Calculated properties

Task: estimate the ωB97M-V/SMD//B3LYP-D4 result for Zr–O bond cleavage in Zr(OH)₃-OZr(OH)₃ (a cluster model of ZrO₂) by H₃PO₄ in aqueous solution (2 further explicit waters, etchant at 1 mol/L, a path on which the metal first binds the new group) (remark: this method missed its lab check; includes the metal's uptake of water; the metal may hold too few waters; forms with a further bridge, which can be much lower, were left out).
Answer: Gibbs energy of the reactant complex relative to the separated reactants (25 °C) -71.4 kJ/mol, Gibbs energy of the first transition state relative to the separated reactants (Zr-O forms, 25 °C) -68.6 kJ/mol, Gibbs energy of the first intermediate relative to the separated reactants (with the bond whole and a new group other than water on the metal, 25 °C) -108.4 kJ/mol, Gibbs energy of the second transition state relative to the separated reactants (H transfer, 25 °C) -92.1 kJ/mol, Gibbs energy of the second intermediate relative to the separated reactants (with the bond whole and a new group other than water on the metal, 25 °C) -115.9 kJ/mol and Gibbs energy of the third transition state relative to the separated reactants (Zr-O forms, 25 °C) -115.6 kJ/mol

Task: estimate the PBE0-D3(BJ)/SMD//B3LYP-D4 result for Si–N bond cleavage in the silicon oxynitride cluster model Si(OSiH₃)₂(NH₂)-NHSiH₃ by H₂F₃⁻ in aqueous solution (3 further explicit waters, etchant at 1 mol/L, associative path) (remark: this method missed its lab check).
Answer: Gibbs energy of the reactant complex relative to the separated reactants (25 °C) 18.8 kJ/mol, Gibbs energy of the first transition state relative to the separated reactants (Si-F forms, 25 °C) 32.3 kJ/mol, Gibbs energy of the first intermediate relative to the separated reactants (adduct, 25 °C) -25.1 kJ/mol, Gibbs energy of the second intermediate relative to the separated reactants (adduct, 25 °C) -0.1 kJ/mol, Gibbs energy of the third transition state relative to the separated reactants (Si-F forms, 25 °C) 26.8 kJ/mol and Gibbs energy of the third intermediate relative to the separated reactants (adduct, 25 °C) -48.8 kJ/mol

Q: What does ωB97M-V/SMD//B3LYP-D4 give for the aqueous oxidation of the Si-As bond of SiH2(OH)-AsH2 (a cluster model of arsenic-doped silicon) by H2SO5 (3 further explicit waters, etchant at 1 mol/L, its parts already together, multistep oxidation) (remark: this method missed its lab check)?
A: The Gibbs energy of the reactant complex relative to the separated reactants (25 °C) is 16.8 kJ/mol, the Gibbs energy of the first transition state relative to the separated reactants (As-O forms and O-O breaks, 25 °C) is 89.3 kJ/mol, the Gibbs energy of the intermediate relative to the separated reactants (with the bond whole after the oxidant has split, 25 °C) is -264.5 kJ/mol, the Gibbs energy of the second transition state relative to the separated reactants (Si-O forms and Si-As breaks, 25 °C) is -255.2 kJ/mol and the Gibbs energy of the product complex relative to the separated reactants (25 °C) is -384.3 kJ/mol.

Task: estimate the PBE0-D3(BJ)/SMD//B3LYP-D4 result for hydrolytic cleavage of the silicon–oxygen bond of the SiO₂ model compound Si(OH)F₂-OSiH₃ by H₃O⁺ in aqueous acid (2 further explicit waters, etchant at 1 mol/L, associative path) (remark: this method missed its lab check; probably too high, as the hydronium must stay beside the bond).
Answer: Gibbs energy of the reactant complex relative to the separated reactants (25 °C) 22.7 kJ/mol, Gibbs energy of the first transition state relative to the separated reactants (Si-O forms, 25 °C) 59.3 kJ/mol, Gibbs energy of the first intermediate relative to the separated reactants (adduct, 25 °C) 52.7 kJ/mol, Gibbs energy of the second transition state relative to the separated reactants (H transfer, 25 °C) 75.9 kJ/mol, Gibbs energy of the second intermediate relative to the separated reactants (adduct, 25 °C) 71.0 kJ/mol and Gibbs energy of the third transition state relative to the separated reactants (H transfer, 25 °C) 74.2 kJ/mol

Task: estimate the ωB97M-V/SMD//B3LYP-D4 result for the silicon nitride wet-etch step in which two HF molecules cleave the Si-N bond of the model cluster Si(OH)₃-NHSi(OH)₃ in water (3 further explicit waters, etchant at 1 mol/L, its parts already together, associative path) (remark: this method missed its lab check).
Answer: Gibbs energy of the reactant complex relative to the separated reactants (25 °C) 15.9 kJ/mol, Gibbs energy of the first transition state relative to the separated reactants (Si-F forms and 2 H transfers, 25 °C) 35.8 kJ/mol, Gibbs energy of the intermediate relative to the separated reactants (adduct, 25 °C) -14.2 kJ/mol, Gibbs energy of the second transition state relative to the separated reactants (Si-N breaks, 25 °C) 1.3 kJ/mol and Gibbs energy of the product complex relative to the separated reactants (25 °C) -55.3 kJ/mol

Q: What does ωB97M-V/C-PCM//B3LYP-D4 give for the aqueous cleavage of the Ti-O bond of Ti(OH)3-OTi(OH)3 (a cluster model of TiO2) by water (2 further explicit waters, in pure water, hydrolysis) (remark: this method missed its lab check; includes the metal's uptake of water; the metal may hold too few waters; forms with a further bridge, which can be much lower, were left out)?
A: The Gibbs energy of the reactant complex relative to the separated reactants (25 °C) is -6.8 kJ/mol, the Gibbs energy of the transition state relative to the separated reactants (Ti-O breaks, 25 °C) is 32.2 kJ/mol and the Gibbs energy of the product complex relative to the separated reactants (25 °C) is 26.5 kJ/mol.

Task: estimate the r2SCAN-D4/SMD//B3LYP-D4 result for SiCN etching by aqueous HF₂⁻ plus NH₄⁺ (cluster Si(CH₃)₂(NH₂)-NHSiH₃, Si-N bond broken) (3 further explicit waters, etchant at 1 mol/L, its parts already together, associative path) (remark: this method missed its lab check).
Answer: Gibbs energy of the reactant complex relative to the separated reactants (25 °C) -1.0 kJ/mol, Gibbs energy of the first transition state relative to the separated reactants (Si-F forms, 25 °C) 23.7 kJ/mol, Gibbs energy of the first intermediate relative to the separated reactants (adduct, 25 °C) -19.7 kJ/mol, Gibbs energy of the second intermediate relative to the separated reactants (adduct, 25 °C) 11.8 kJ/mol, Gibbs energy of the third transition state relative to the separated reactants (Si-N breaks, 25 °C) 14.9 kJ/mol and Gibbs energy of the product complex relative to the separated reactants (25 °C) -18.7 kJ/mol

Task: estimate the r2SCAN-D4/SMD//B3LYP-D4 result for the reaction of the F⁻ anion with InF₂(H₂O)–NHIn(OH)₂(H₂O) (model compound for InN) that cleaves the In–N linkage in water (3 further explicit waters, etchant at 1 mol/L, a path on which the metal first binds the new group) (remark: this method missed its lab check; includes the metal's uptake of water; the metal may hold too few waters; forms with a further bridge, which can be much lower, were left out).
Answer: Gibbs energy of the reactant complex relative to the separated reactants (25 °C) -56.7 kJ/mol, Gibbs energy of the first transition state relative to the separated reactants (In-F forms, 25 °C) -26.0 kJ/mol, Gibbs energy of the intermediate relative to the separated reactants (with the bond whole and a new group other than water on the metal, 25 °C) -64.9 kJ/mol, Gibbs energy of the second transition state relative to the separated reactants (In-N breaks, 25 °C) 9.4 kJ/mol and Gibbs energy of the product complex relative to the separated reactants (25 °C) -71.9 kJ/mol

Task: estimate the ωB97M-V/SMD//B3LYP-D4 result for SiGe etching by aqueous HF₂⁻ plus NH₄⁺ (cluster GeH(SiH₃)(OH)-SiH₃, Ge-Si bond broken) (3 further explicit waters, etchant at 1 mol/L, its parts already together, direct path with no adduct) (remark: this method missed its lab check).
Answer: Gibbs energy of the reactant complex relative to the separated reactants (25 °C) 25.7 kJ/mol, Gibbs energy of the transition state relative to the separated reactants (Ge-F forms, Ge-Si breaks and 2 H transfers, 25 °C) 143.9 kJ/mol and Gibbs energy of the product complex relative to the separated reactants (25 °C) -16.9 kJ/mol

Task: estimate the r2SCAN-D4/SMD//B3LYP-D4 result for H₂PO₄⁻-induced splitting of Si(CH₃)₃-NHSiH₃ (SiCN model cluster) at its Si–N bond under aqueous conditions (3 further explicit waters, etchant at 1 mol/L, direct path with no adduct) (remark: this method missed its lab check).
Answer: Gibbs energy of the reactant complex relative to the separated reactants (25 °C) 14.6 kJ/mol, Gibbs energy of the transition state relative to the separated reactants (Si-O forms and Si-N breaks, 25 °C) 85.0 kJ/mol and Gibbs energy of the product complex relative to the separated reactants (25 °C) -30.6 kJ/mol

Q: What does LC-ωPBE-D3(BJ)/SMD//B3LYP-D4 give for wet-etch cleavage of the Si-C bond of SiF₃-CH₂F by OH⁻ in water (cluster stand-in for an as-deposited or plasma-exposed low-k film) (3 further explicit waters, etchant at 1 mol/L, associative path) (remark: this method missed its lab check)?
A: The Gibbs energy of the reactant complex relative to the separated reactants (25 °C) is 31.7 kJ/mol, the Gibbs energy of the intermediate relative to the separated reactants (adduct, 25 °C) is -78.1 kJ/mol, the Gibbs energy of the second transition state relative to the separated reactants (Si-O forms, Si-C breaks and H transfer, 25 °C) is 59.1 kJ/mol and the Gibbs energy of the product complex relative to the separated reactants (25 °C) is -177.6 kJ/mol.

Q: What does LC-ωPBE-D3(BJ)/SMD//B3LYP-D4 give for the aqueous cleavage of the Si-As bond of SiH2(OH)-AsH2 (a cluster model of arsenic-doped silicon) by HF with H3O⁺ (3 further explicit waters, etchant at 1 mol/L, its parts already together, associative path) (remark: this method missed its lab check)?
A: The Gibbs energy of the reactant complex relative to the separated reactants (25 °C) is 21.8 kJ/mol, the Gibbs energy of the first transition state relative to the separated reactants (Si-F forms and 3 H transfers, 25 °C) is 51.3 kJ/mol, the Gibbs energy of the first intermediate relative to the separated reactants (adduct, 25 °C) is 17.2 kJ/mol, the Gibbs energy of the second transition state relative to the separated reactants (H transfer, 25 °C) is 44.0 kJ/mol, the Gibbs energy of the second intermediate relative to the separated reactants (adduct, 25 °C) is 8.3 kJ/mol and the Gibbs energy of the third intermediate relative to the separated reactants (adduct, 25 °C) is 20.1 kJ/mol.

Q: What does PBE0-D3(BJ)/SMD//B3LYP-D4 give for the aqueous oxidation of the Si-H bond of Si(CH3)3-H (a cluster model of hydrogen-rich SiC or SiCO) by HO2⁻ (3 further explicit waters, etchant at 1 mol/L, multistep oxidation) (remark: this method missed its lab check)?
A: The Gibbs energy of the reactant complex relative to the separated reactants (25 °C) is 18.3 kJ/mol, the Gibbs energy of the first transition state relative to the separated reactants (Si-O forms and H transfer, 25 °C) is 104.8 kJ/mol, the Gibbs energy of the first intermediate relative to the separated reactants (adduct, 25 °C) is 93.6 kJ/mol, the Gibbs energy of the second transition state relative to the separated reactants (Si-H breaks, 25 °C) is 98.3 kJ/mol, the Gibbs energy of the second intermediate relative to the separated reactants (with the bond broken and a new group on the center, 25 °C) is 33.6 kJ/mol and the Gibbs energy of the third transition state relative to the separated reactants (H-O forms and O-O breaks, 25 °C) is 103.4 kJ/mol.

Q: What does ωB97M-V/SMD//B3LYP-D4 give for the aqueous Si(SiH₃)₃-H + HF₂⁻ reaction (Si-H cleavage, Si cluster model) (6 further explicit waters, etchant at 1 mol/L, associative path) (remark: this method missed its lab check)?
A: The Gibbs energy of the reactant complex relative to the separated reactants (25 °C) is 28.7 kJ/mol, the Gibbs energy of the first transition state relative to the separated reactants (Si-F forms, 25 °C) is 81.9 kJ/mol, the Gibbs energy of the intermediate relative to the separated reactants (adduct, 25 °C) is 68.1 kJ/mol, the Gibbs energy of the second transition state relative to the separated reactants (Si-H breaks and 2 H transfers, 25 °C) is 104.4 kJ/mol and the Gibbs energy of the product complex relative to the separated reactants (25 °C) is -28.9 kJ/mol.

Task: estimate the ωB97M-V/SMD//B3LYP-D4 result for SiGe etching by aqueous OH⁻ plus N(CH₃)₄⁺ (cluster SiH₂(OH)-GeH₃, Si-Ge bond broken) (3 further explicit waters, etchant at 1 mol/L, its parts already together, associative path) (remark: this method missed its lab check).
Answer: Gibbs energy of the reactant complex relative to the separated reactants (25 °C) -23.1 kJ/mol, Gibbs energy of the first transition state relative to the separated reactants (Si-O forms and H transfer, 25 °C) 27.4 kJ/mol, Gibbs energy of the first intermediate relative to the separated reactants (adduct, 25 °C) -5.4 kJ/mol, Gibbs energy of the second transition state relative to the separated reactants (Si-Ge breaks, 25 °C) -4.0 kJ/mol, Gibbs energy of the second intermediate relative to the separated reactants (with the bond broken and a new group on the center, 25 °C) -44.4 kJ/mol and Gibbs energy of the third transition state relative to the separated reactants (H transfer, 25 °C) -25.2 kJ/mol

Q: What does r2SCAN-D4/SMD//B3LYP-D4 give for the aqueous cleavage of the Sn-O bond of Sn(OH)3-OSn(OH)3 (a cluster model of SnO2) by HF with H3O⁺ (3 further explicit waters, etchant at 1 mol/L, its parts already together, a path on which the metal first binds the new group) (remark: this method missed its lab check; includes the metal's uptake of water; the metal may hold too few waters; forms with a further bridge, which can be much lower, were left out)?
A: The Gibbs energy of the reactant complex relative to the separated reactants (25 °C) is -123.3 kJ/mol, the Gibbs energy of the first transition state relative to the separated reactants (Sn-F forms and 2 H transfers, 25 °C) is -83.8 kJ/mol and the Gibbs energy of the product complex relative to the separated reactants (25 °C) is -137.0 kJ/mol.

Q: What does LC-ωPBE-D3(BJ)/SMD//B3LYP-D4 give for OH⁻-induced splitting of GeH₂(SiH₃)-SiH₃ (SiGe model cluster) at its Ge–Si bond under aqueous conditions (1 further explicit water, etchant at 1 mol/L, direct path with no adduct) (remark: this method missed its lab check; with so few waters the separated reactants lie too high, so the etchant seems too reactive)?
A: The Gibbs energy of the reactant complex relative to the separated reactants (25 °C) is 27.4 kJ/mol, the Gibbs energy of the first transition state relative to the separated reactants (Ge-O forms and Ge-Si breaks, 25 °C) is 96.4 kJ/mol, the Gibbs energy of the intermediate relative to the separated reactants (with the bond broken and a new group on the center, 25 °C) is 91.5 kJ/mol, the Gibbs energy of the second transition state relative to the separated reactants (H transfer, 25 °C) is 105.6 kJ/mol and the Gibbs energy of the product complex relative to the separated reactants (25 °C) is 31.8 kJ/mol.

Task: estimate the PBE0-D3(BJ)/SMD//B3LYP-D4 result for hydrolytic cleavage of the silicon–germanium bond of the SiGe model compound Si(GeH₃)₃-GeH₃ by H₃O⁺ in aqueous acid (3 further explicit waters, etchant at 1 mol/L, direct path with no adduct) (remark: this method missed its lab check; probably too high, as the hydronium must stay beside the bond).
Answer: Gibbs energy of the reactant complex relative to the separated reactants (25 °C) 26.5 kJ/mol, Gibbs energy of the transition state relative to the separated reactants (Si-O forms, Si-Ge breaks and 2 H transfers, 25 °C) 193.8 kJ/mol and Gibbs energy of the product complex relative to the separated reactants (25 °C) 20.3 kJ/mol

Task: estimate the ωB97M-V/C-PCM//B3LYP-D4 result for the aqueous cleavage of the Ga-O bond of Ga(OH)2(H2O)-OIn(OH)2(H2O) (a cluster model of an oxide of In, Ga, Zn or Sn, such as IGZO or ITO) by H2O2 (keeping its O-O bond) (3 further explicit waters, etchant at 1 mol/L, a path on which the metal first binds the new group) (remark: this method missed its lab check; includes the metal's uptake of water; the metal may hold too few waters; forms with a further bridge, which can be much lower, were left out).
Answer: Gibbs energy of the reactant complex relative to the separated reactants (25 °C) -66.7 kJ/mol, Gibbs energy of the first transition state relative to the separated reactants (Ga-O forms and H transfer, 25 °C) -47.5 kJ/mol, Gibbs energy of the intermediate relative to the separated reactants (with the bond whole and a new group other than water on the metal, 25 °C) -60.0 kJ/mol, Gibbs energy of the second transition state relative to the separated reactants (Ga-O breaks, 25 °C) -17.9 kJ/mol and Gibbs energy of the product complex relative to the separated reactants (25 °C) -40.3 kJ/mol

Q: What does ωB97M-V/SMD//B3LYP-D4 give for Ti–O bond cleavage in TiF₃-OTi(OH)₃ (a cluster model of TiO₂) by H₃PO₄ in aqueous solution (3 further explicit waters, etchant at 1 mol/L, a path on which the metal first binds the new group) (remark: this method missed its lab check; includes the metal's uptake of water; the metal may hold too few waters; forms with a further bridge, which can be much lower, were left out)?
A: The Gibbs energy of the reactant complex relative to the separated reactants (25 °C) is -41.7 kJ/mol, the Gibbs energy of the first transition state relative to the separated reactants (Ti-O forms, 25 °C) is -19.3 kJ/mol, the Gibbs energy of the first intermediate relative to the separated reactants (with the bond whole and a new group other than water on the metal, 25 °C) is -64.4 kJ/mol, the Gibbs energy of the second transition state relative to the separated reactants (H transfer, 25 °C) is -29.8 kJ/mol, the Gibbs energy of the second intermediate relative to the separated reactants (with the bond whole and a new group other than water on the metal, 25 °C) is -53.2 kJ/mol and the Gibbs energy of the third transition state relative to the separated reactants (Ti-O breaks, 25 °C) is -14.1 kJ/mol.

Task: estimate the PBE0-D3(BJ)/SMD//B3LYP-D4 result for the aqueous cleavage of the B-N bond of B(NH2)(OH)-NHB(NH2)2 (a cluster model of boron nitride) by water (helped by H3PO4) (3 further explicit waters, etchant at 1 mol/L, associative path) (remark: this method missed its lab check).
Answer: Gibbs energy of the reactant complex relative to the separated reactants (25 °C) 2.5 kJ/mol, Gibbs energy of the first intermediate relative to the separated reactants (adduct, 25 °C) -9.2 kJ/mol, Gibbs energy of the second intermediate relative to the separated reactants (adduct, 25 °C) -23.4 kJ/mol, Gibbs energy of the third transition state relative to the separated reactants (H transfer, 25 °C) -11.1 kJ/mol, Gibbs energy of the third intermediate relative to the separated reactants (adduct, 25 °C) -37.5 kJ/mol and Gibbs energy of the fourth transition state relative to the separated reactants (B-N breaks, 25 °C) -5.3 kJ/mol

Q: What does r2SCAN-D4/SMD//B3LYP-D4 give for the aqueous cleavage of the Si-Si bond of SiH(OSiH3)2-SiH3 (a cluster model of silicon's native oxide) by water (helped by H3PO4) (3 further explicit waters, etchant at 1 mol/L, associative path) (remark: this method missed its lab check)?
A: The Gibbs energy of the reactant complex relative to the separated reactants (25 °C) is 30.4 kJ/mol, the Gibbs energy of the first transition state relative to the separated reactants (Si-O forms and H transfer, 25 °C) is 78.9 kJ/mol, the Gibbs energy of the intermediate relative to the separated reactants (adduct, 25 °C) is 65.7 kJ/mol, the Gibbs energy of the second transition state relative to the separated reactants (Si-Si breaks and 2 H transfers, 25 °C) is 105.2 kJ/mol and the Gibbs energy of the product complex relative to the separated reactants (25 °C) is -86.8 kJ/mol.

Q: What does PBE0-D3(BJ)/SMD//B3LYP-D4 give for reaction of aqueous NH₂O⁻ with the SiH₂(OH)–AsH₂ cluster (As-doped Si model) breaking the Si–As bond (3 further explicit waters, etchant at 1 mol/L, associative path) (remark: this method missed its lab check)?
A: The Gibbs energy of the reactant complex relative to the separated reactants (25 °C) is -20.0 kJ/mol, the Gibbs energy of the first transition state relative to the separated reactants (Si-O forms, 25 °C) is 16.4 kJ/mol, the Gibbs energy of the first intermediate relative to the separated reactants (adduct, 25 °C) is -7.4 kJ/mol, the Gibbs energy of the second intermediate relative to the separated reactants (with the bond broken and a new group on the center, 25 °C) is -23.4 kJ/mol, the Gibbs energy of the third transition state relative to the separated reactants (H transfer, 25 °C) is -15.6 kJ/mol and the Gibbs energy of the product complex relative to the separated reactants (25 °C) is -60.6 kJ/mol.

Task: estimate the DLPNO-CCSD(T)/CBS//B3LYP-D4 plus ωB97M-V/SMD solvation result for the aqueous cleavage of the Si-Si bond of SiH3-SiH3 (a cluster model of silicon) by HF2⁻ (no further explicit waters, etchant at 1 mol/L, associative path) (remark: this method missed its lab check; with so few waters the separated reactants lie too high, so the etchant seems too reactive).
Answer: Gibbs energy of the reactant complex relative to the separated reactants (25 °C) 26.1 kJ/mol, Gibbs energy of the first transition state relative to the separated reactants (Si-F forms, 25 °C) 69.9 kJ/mol, Gibbs energy of the intermediate relative to the separated reactants (adduct, 25 °C) 54.8 kJ/mol, Gibbs energy of the second transition state relative to the separated reactants (Si-Si breaks and H transfer, 25 °C) 75.1 kJ/mol and Gibbs energy of the product complex relative to the separated reactants (25 °C) -87.8 kJ/mol